With HSE06 on r2SCAN geometries, we obtain for a Zn atom (bonded to 4 O; 3.47 Å from the defect) at an O vacancy holding one H (charge -1; as H on metal; the missing O was bonded to 1 In, 1 Ga and 2 Zn; nearest metals Ga at 2.0 Å, In at 2.1 Å, Zn at 2.3 Å, Zn at 2.4 Å and In at 3.6 Å) in non-crystalline InGaZnO4 (remark: such values missed their lab check; a learned potential made the glass; it may ionize in a larger cell; metals trap two of the electrons, and in HSE06 such forms are almost never as stable as charge +1) a ⁶⁷Zn quadrupole coupling C_Q (eQV_zz/h) of -22.8 MHz.